We ran r²SCAN+rVV10 on a short-circuited capacitor of (001)-oriented monoclinic HfO<sub>2</sub> (space group P21/c) with (110)-oriented molybdenum electrodes (8 cation planes thick, clamped to the polar phase's lattice, twofold axis a along the polar phase's long axis, bcc Mo strained to fit the film, abrupt single-domain model) (remark: not checked against measurements) and found that its lower principal misfit strain in the electrode fitted to the film (+ tensile, − compressive) is 0.3 % and its higher principal epitaxial strain of the electrode on the film (tensile positive) is 2.1 %.
When a shorted capacitor of tetragonal (P4mm) BaTiO3 (001) between SrO-ended SrRuO3(001) electrodes (17 cation planes thick, ending in TiO2, at -3% biaxial strain, cubic perovskite SrRuO3 strained to fit the film, abrupt single-domain model) is calculated with r²SCAN+rVV10 (remark: not checked against measurements), the lower principal misfit strain in the electrode fitted to the film (+ tensile, − compressive) is -1.9 % and the higher principal epitaxial strain of the electrode on the film (tensile positive) is -1.9 %.
When a wurtzite AlN(0001) capacitor with short-circuited W(111) electrodes (8 cation planes thick, bcc W strained to fit the film, abrupt single-domain model) is calculated with r²SCAN+rVV10 (remark: not checked against measurements), the lower principal misfit strain in the electrode fitted to the film (+ tensile, − compressive) is 4.3 % and the higher principal epitaxial strain of the electrode on the film (tensile positive) is 4.3 %.
When ferroelectric t-PbTiO<sub>3</sub>(001) (P4mm) between (001)-oriented iridium plates with no voltage across them (17 cation planes thick, ending in PbO, fcc Ir strained to fit the film, abrupt single-domain model) is calculated with r²SCAN+rVV10 (remark: not checked against measurements), the lower principal misfit strain in the electrode fitted to the film (+ tensile, − compressive) is 0.8 % and the higher principal epitaxial strain of the electrode on the film (tensile positive) is 0.8 %.
When (001)-oriented polar orthorhombic Hf<sub>0.5</sub>Zr<sub>0.5</sub>O<sub>2</sub> (space group Pca2_1) between short-circuited boron-terminated ZrB<sub>2</sub>(0001) electrodes (8 cation planes thick, ordered alloy, AlB2-type ZrB2 strained to fit the film, abrupt single-domain model, polarization counted from cubic fluorite) is calculated with r²SCAN+rVV10 (remark: not checked against measurements), the lower principal misfit strain in the electrode fitted to the film (+ tensile, − compressive) is -4.6 % and the higher principal epitaxial strain of the electrode on the film (tensile positive) is -4.3 %.
When (001)-oriented polar orthorhombic Hf<sub>0.5</sub>Zr<sub>0.5</sub>O<sub>2</sub> (space group Pca2_1) between short-circuited titanium-terminated TiN(111) electrodes (10 cation planes thick, ordered alloy, rock-salt TiN strained to fit the film, abrupt single-domain model, polarization counted from cubic fluorite) is calculated with r²SCAN+rVV10 (remark: not checked against measurements), the lower principal misfit strain in the electrode fitted to the film (+ tensile, − compressive) is 1.2 % and the higher principal epitaxial strain of the electrode on the film (tensile positive) is 1.4 %.
We ran r²SCAN+rVV10 on a short-circuited Mo(110)/Hf<sub>0.5</sub>Zr<sub>0.5</sub>O<sub>2</sub>(001)/Mo(110) capacitor with a polar Pca2_1 film (8 cation planes thick, ordered alloy, at +2% biaxial strain, bcc Mo strained to fit the film, abrupt single-domain model, polarization counted from cubic fluorite) (remark: not checked against measurements) and found that its lower principal misfit strain in the electrode fitted to the film (+ tensile, − compressive) is 2.7 % and its higher principal epitaxial strain of the electrode on the film (tensile positive) is 4.6 %.
When a wurtzite AlN(0001) capacitor with short-circuited Rh(110) electrodes (8 cation planes thick, fcc Rh strained to fit the film, abrupt single-domain model) is calculated with r²SCAN+rVV10 (remark: not checked against measurements), the lower principal misfit strain in the electrode fitted to the film (+ tensile, − compressive) is 0.1 % and the higher principal epitaxial strain of the electrode on the film (tensile positive) is 2.1 %.